compound & symmetry & functional & result \\
\hline
Ac3Si3F2 & Cmcm, no. 63 & r2SCAN+rVV10 & density 7.28 g/cm³; energy above competing phases 19 meV/atom; cohesive energy 5.45 eV/atom; states at Fermi level 0.30 per eV per atom \\
Pd2Te & Cmcm, no. 63 & vdW-DF-cx & volume 20 Å³ per atom \\
K2P2S6 & Immm, no. 71 & LDA & depth of absorption at 30.4 nm by TDDFT 101.9 nm; depth of absorption at 58.4 nm by TDDFT 15.5 nm; reflectance at 30.4 nm by TDDFT 0.34 %; reflectance at 58.4 nm by TDDFT 5.2 %; depth of absorption at 30.4 nm over that at 58.4 nm 6.6 \\
Li8GeO6 & C2, no. 5 & HSE06 & energy of formation -1.9 eV per atom \\
Al2PtLi & Fm-3m, no. 225 & r²SCAN & least plasma energy over polarisations 7.14 eV; share of sunlight that a flat surface absorbs 30 %; plasmonic quality −ε1/ε2 at 633 nm 3.57; reflectance at 633 nm 82 %; transmittance of daylight through a film 10 nm thick 85 % \\
LuTlSi2O7 & C2, no. 5 & r²SCAN & static permittivity 10 \\
CuSc3O & R-3c, no. 167 & r2SCAN+rVV10 & density 4.51 g/cm³; energy above competing phases -79 meV/atom; cohesive energy 5.43 eV/atom; states at Fermi level 0.15 per eV per atom \\
CuTh2Te6 & Pm & r2SCAN+rVV10, from the Fermi surface & mean plasma frequency 3.83 eV \\